optB86b-vdW run on AlGeTe3 (space group P-31m) finished: directionally averaged hole effective mass (harmonic mean) = 0.303 mₑ
r2SCAN+rVV10 run on MoZr2Se3Te3 (space group Cm) (remark: not the ground state) finished: mean atomic volume = 27 Å3/atom
LAK run on TiCoSb (space group P4/nmm) finished: mean atomic volume = 17 Å3/atom
mBEEF run on zinc-blende SiGe, +1.5% uniaxial strain along [110] finished: mean atomic volume = 21 Å3/atom
PET-OMat-S (machine-learned potential) run on Ge4 S1 Te3 (space group C2/m, no. 12) finished: lowest optical-branch frequency at the BZ center (negative for an imaginary mode) = -109.5 cm-1
HISS run on Fe1 Ga2 Si1 (space group P6₃/mmc, no. 194), -1.2% biaxial strain in the (0001) plane finished: mean atomic volume = 13 Å3/atom
r2SCAN run on Ga1 Hf3 Ru2 (space group P4/mmm, no. 123) (remark: doubtful) finished: mean atomic volume = 17 Å3/atom
r2SCAN run on Ag1 Cu2 Sb1 Te4 (space group I-42m, no. 121), +1.5% biaxial strain in the (110) plane, other dimensions held finished: D(E) averaged from about 0.2 eV below to about 0.2 eV above EF = 0.198 states/eV per atom, strain energy per atom = 4.557 meV/atom, mean in-plane stress (negative in compression) = 1.583 GPa
r2SCAN run on Nb3V2CN4 (space group P3m1) finished: D(E) averaged from about 0.2 eV below to about 0.2 eV above EF = 0.355 states/eV per atom
PBEsol run on Al2 Cu2 Ni1 Pt1 (space group P4mm, no. 99) finished: mean atomic volume = 13 Å3/atom
B3LYP run on Al2 P1 Sb1 (space group P-4m2, no. 115), +2% biaxial strain in the (110) plane, other dimensions held finished: calculated direct band gap = 1.841 eV
MS1 run on MgLuYAl (space group F-43m), on the lattice of MgLaYAl finished: D(E) averaged from about 0.2 eV below to about 0.2 eV above EF = 0.580 states/eV per atom, mean Fermi velocity ⟨vF⟩ = 4.401 10⁵ m/s